Calculated properties

r²SCAN predicts that LiMoO3 (R3c) has a photon-energy span of the optically clear window above the lowest-lying plasmon mode of 1.21 eV, a width of the hyperbolic energy window of 0.01 eV, a chroma √(a*² + b*²) of 42, a L* of 41, an a* value of 41 and a CIE b* of 7.